Simulation summary

H-covered Ge(111) with one adatom bound to each topmost Ge, etch step (*Ge)SiH2(OH) + H2O(g) → *GeH + SiH2(OH)2(g) (H2O breaking the last Si-Ge back bond), cell area 1.25 nm² by transition-state theory on RPBE//r2SCAN+rVV10 (remark: r2SCAN+rVV10 missed its lab check on barriers) → decadic logarithm of the barrier-crossing frequency per vacant site in s⁻¹ from the gas at 1 Torr and 25 °C -16.9, decadic logarithm of the barrier-crossing frequency per vacant site in s⁻¹ from the gas at 1 Torr and 250 °C -8.7, decadic logarithm of the barrier-crossing frequency per vacant site in s⁻¹ from the gas at 1 Torr and 600 °C -4.2, log base 10 of the per-second reaction rate constant of the adsorbed species at 25 °C -9.2
hydroxylated α-cristobalite SiO2(101) (single silanols, 4.9 OH/nm²), reaction O-Al(iBu)2* + H → O-Al(iBu)* + isobutane (ligand's removal by a hydrogen atom; following O-H* + Al(iBu)3 → O-Al(iBu)2* + isobutane; the grafted Al is bonded to one O and one OH of the surface), cell area 1.63 nm² by transition-state theory on RPBE//r2SCAN+rVV10 (remark: not checked against measurements; a lower path may exist) → log10 of the number of barrier crossings per second per free site from the gas at 1 Torr and 100 °C -4.7, log10 of the number of barrier crossings per second per free site from the gas at 1 Torr and 200 °C -2.7, log10 of the number of barrier crossings per second per free site from the gas at 1 Torr and 300 °C -1.5, log10 of the number of barrier crossings per second per free site from the gas at 1 Torr and 400 °C -0.6
(2×1) Si(100) with one hydrogen atom chemisorbed on each atom of the surface dimers, etch step H2O2(g) → H2O (near the surface, with no covalent bond to it) + O (on the site's neighbour Si and the site's own Si), with the surface's Si-Si (the named bond) parted (the first reaction of H2O2 near the Si-Si back bond of (*Si)2(*SiH)Si(OH)), cell area 1.18 nm² by transition-state theory on r2SCAN+rVV10 (remark: this method missed its lab check on barriers; a lower path may exist; another bond may react more easily) → decadic logarithm of the barrier-crossing frequency per vacant site in s⁻¹ from the gas at 1 Torr and 25 °C -2.9, decadic logarithm of the barrier-crossing frequency per vacant site in s⁻¹ from the gas at 1 Torr and 250 °C -1.0, decadic logarithm of the barrier-crossing frequency per vacant site in s⁻¹ from the gas at 1 Torr and 600 °C 0.2, log base 10 of the per-second reaction rate constant of the adsorbed species at 25 °C 0.3, log base 10 of the per-second reaction rate constant of the adsorbed species at 250 °C 5.5, log base 10 of the per-second reaction rate constant of the adsorbed species at 600 °C 8.3